LAK with a full core hole on r2SCAN geometries predicts that an O atom (of a hydroxyl; neighbours Ga at 2.02 Å (which has 6 O), In at 2.23 Å (5 O), In at 2.48 Å (5 O); H at 0.981 Å; 0.98 Å from the defect) at interstitial H (charge +1; as a hydroxyl; nearest metals In at 2.3 Å, Ga at 2.4 Å, In at 2.5 Å, Ga at 2.6 Å and Ga at 2.9 Å) in InGaZnO4 (amorphous) (remark: such values missed their lab check; a learned potential made the glass) has a shift of the onset of the O K-edge absorption (relative to the same atom without the defect) of 2.08 eV and a shift of the centroid of the O K-edge absorption (relative to the same atom without the defect) of 1.11 eV.
RPBE predicts that a single adsorbed Mo atom on Mo(110) surface-alloyed with Ag to 25% of the top layer (remark: the same calculation in r2SCAN+rVV10 missed its lab check on metal adatoms; the added element's arrangement is assumed) has an adsorption energy from the free atom (negative if bound) of -4.680 eV.